Calculated properties

When ZrSnPt3Se10 (space group P3m1) is calculated with r2SCAN+rVV10, the formation enthalpy is -0.67 eV/atom.
We ran rev-vdW-DF2 on Sc2Te3 (space group #42) and found that its formation enthalpy is -1.21 eV/atom.
We ran RPA@PBEsol on NiCo2 (space group #227) (remark: doubtful: it includes the strain energy of another functional's geometry) and found that its formation enthalpy is 0.23 eV/atom.
When Bi6O8Se (space group #148) is calculated with r2SCAN meta-GGA, the formation enthalpy is -1.20 eV/atom.
We ran PET-OMat-S (machine-learned potential) on VSnPt2S8 (space group #156) (remark: doubtful: it includes the strain energy of another functional's geometry) and found that its formation enthalpy is -0.44 eV/atom.
When Zr2PdSi2 (space group #127) is calculated with SOGGA, the formation enthalpy is -1.06 eV/atom.
When Sc8AsP3Te4 (space group R-3m) is calculated with PET-OMAD-S (machine-learned potential), the formation enthalpy is -1.45 eV/atom.
When PbCd2S3 (space group #156) is calculated with r2SCAN meta-GGA, the formation enthalpy is -0.66 eV/atom.
When La2Pt3Hg3 (space group Amm2) is calculated with optB88-vdW, the formation enthalpy is -0.87 eV/atom.
When La3Ru2Si3 (space group C2/m) is calculated with r2SCAN+D3(BJ), the formation enthalpy is -0.65 eV/atom.
When CuIn3Bi3 (space group #42) is calculated with vdW-DF2 (remark: doubtful: it includes the strain energy of another functional's geometry), the formation enthalpy is 0.32 eV/atom.
We ran DFT (PBEsol) on Ba2WInO6 (space group #225) and found that its formation enthalpy is -2.44 eV/atom.